DFT results

Within EAM (force field), tetragonal Mo2Co (I4/mcm) is found to have a Hill-averaged shear modulus GH of 126.9 GPa, a VRH Young's modulus of 326.1 GPa, a stiffness matrix element C11 of 415.5 GPa, a stiffness matrix element C12 of 192.5 GPa, a stiffness matrix element C13 of 169.6 GPa and a stiffness matrix element C33 of 380.1 GPa. orthorhombic Fe2PtPd (Pmmm) was studied in EAM (force field), where its Hill-averaged shear modulus GH equals 57.69 GPa, its VRH Young's modulus equals 157.0 GPa, its isotropic Poisson ratio (VRH) equals 0.360, its polycrystalline longitudinal sound velocity equals 4.475 km s⁻¹, its polycrystalline transverse sound velocity equals 2.091 km s⁻¹ and its θD from elastic constants equals 298.1 K. monoclinic Si5C3Sn2 (Cm) was studied in MACE-MPA-0 (machine-learned potential), where its Hill-averaged shear modulus GH equals 24.19 GPa, its VRH Young's modulus equals 59.60 GPa, its ω_max(Γ) of the simulation cell equals 760.7 cm-1, its isotropic Poisson ratio (VRH) equals 0.232, its polycrystalline longitudinal sound velocity equals 4.146 km s⁻¹ and its polycrystalline transverse sound velocity equals 2.450 km s⁻¹. trigonal PtOS (P3m1) was studied in r²SCAN+rVV10, where its Hill-averaged shear modulus GH equals 54.16 GPa, its VRH Young's modulus equals 133.8 GPa, its stiffness matrix element C11 equals 284.9 GPa, its stiffness matrix element C12 equals 86.04 GPa, its stiffness matrix element C13 equals 42.78 GPa and its stiffness matrix element C33 equals 62.15 GPa. monoclinic HfTi3Si3Ge (Pm) was studied in PET-OMAD-S (machine-learned potential), where its Hill-averaged shear modulus GH equals 87.32 GPa, its VRH Young's modulus equals 217.1 GPa, its isotropic Poisson ratio (VRH) equals 0.243, its polycrystalline longitudinal sound velocity equals 6.306 km s⁻¹, its polycrystalline transverse sound velocity equals 3.673 km s⁻¹ and its θD from elastic constants equals 488.0 K. monoclinic Pb6C4SnGe (C2) was studied in PET-OMat-S (machine-learned potential), where its Hill-averaged shear modulus GH equals 26.78 GPa, its VRH Young's modulus equals 69.28 GPa, its ω_max(Γ) of the simulation cell equals 427.4 cm-1, its enthalpy of mixing ΔH_mix from the C2221 end members Pb3C2Ge and Pb3C2Sn equals 6.519 meV per atom, its isotropic Poisson ratio (VRH) equals 0.293 and its polycrystalline longitudinal sound velocity equals 3.298 km s⁻¹. rhombohedral Cs3Rb5Pb2Cl12 (R32) was studied in PET-MAD-S 1.6+D3(BJ) (machine-learned potential), where its Hill-averaged shear modulus GH equals 9.03 GPa, its VRH Young's modulus equals 22.92 GPa, its ω_max(Γ) of the simulation cell equals 210.8 cm-1, its enthalpy of mixing ΔH_mix from the R-3c end members Cs4PbCl6 and Rb4PbCl6 equals -0.591 meV per atom, its isotropic Poisson ratio (VRH) equals 0.269 and its polycrystalline longitudinal sound velocity equals 2.810 km s⁻¹. rhombohedral Na2TaNbO6 (R3) was studied in MACE-MPA-0+D3(BJ) (machine-learned potential), where its Hill-averaged shear modulus GH equals 42.70 GPa, its VRH Young's modulus equals 109.2 GPa, its ω_max(Γ) of the simulation cell equals 782.8 cm-1, its enthalpy of mixing ΔH_mix from the R-3 end members NaNbO3 and NaTaO3 equals -2.574 meV per atom, its isotropic Poisson ratio (VRH) equals 0.279 and its polycrystalline longitudinal sound velocity equals 5.115 km s⁻¹.